DFT results

DFT-r2SCAN run on AlMoHf (space group Cmcm), (023) facet finished: surface energy = 2.3 J/m2
DFT-r2SCAN run on montroydite (HgO) (space group Pnma) finished: net moment = 0.0 μB/atom
DFT-r2SCAN run on Mg2Si5N8 (space group Cc) finished: density = 2.97 g/cm³, energy above competing phases = 56 meV/atom, cohesive energy = 5.61 eV/atom
an optimally tuned hybrid with spin-orbit coupling run on ZnCuAgSiTe4 (space group I-4) finished: computed band gap = 0.9 eV
DFT-r2SCAN run on Ru3Ta (space group Pm-3m), zinc dissolved at low concentration finished: heat of solution of Zn = -0.26 eV, heat of solution of Zn at saturation = 0.40 eV, change of volume by one atom of Zn = -0.1 Å³
GW (G₀W₀@r2SCAN) run on In2Te5 (space group C2/m), start: r²SCAN finished: computed band gap = 1.2 eV
DFT-PBEsol run on Lu7Nb8CrC16 (space group P-1) finished: net moment = 0.0 μB/atom
DFT-r2SCAN run on Pd6La2B (space group R-3m) finished: bulk modulus = 124 GPa
DFT-HSE06 run on Ti2Pb3O7 (space group I4/mmm) finished: computed least direct gap = 3.10 eV
DFT-r2SCAN run on SrPrScO4 (space group P212121), (010) surface finished: surface energy = 1.1 J/m2
DFT-r2SCAN run on W4Nb (space group R-3m), (11-20) facet finished: work function = 4.7 eV
r2SCAN+rVV10 run on Bi2CaO4 (space group C2/m) finished: computed band gap = 2.1 eV